Computed values

When GaTbI [P3̄m1] is calculated with r²SCAN+D4 (remark: 4f moments left out), the net moment is 0.00 μB/atom.
When TaPd8 [I4/mmm] is calculated with r2SCAN, the net moment is 0.00 μB/atom.